Computed values

crystal & case & theory & remark & log10 of the net rate per site in s⁻¹ at 150 °C, ignoring competing reactions & log10 of the net rate per site in s⁻¹ at 250 °C, ignoring competing reactions & log10 of the net rate per site in s⁻¹ at 350 °C, ignoring competing reactions \\
\hline
a-WO$_{3}$ with 4.1 OH/nm² (W native oxide model) & reaction [C2H3O2]* + Hf(NMe2)4 → NMe2* + [C2H3O2]Hf(NMe2)3 (Hf(NMe2)4 = tetrakis(dimethylamido)hafnium) at a full inhibitor layer of acetic acid (bound by AcOH + OH* → C2H3O2* + H2O; 3.4 per nm²), 1.46 nm² cell, gas at 10 Pa & transition-state theory on optB88-vdW//r2SCAN+rVV10 & not checked against measurements; from a constrained structure, not a true saddle; may be too low, as electrons probably enter the slab's coarsely sampled conduction band; one patch of a glass that a learned potential made; with estimated vibrations & -11.0 & -9.7 & -9.0 \\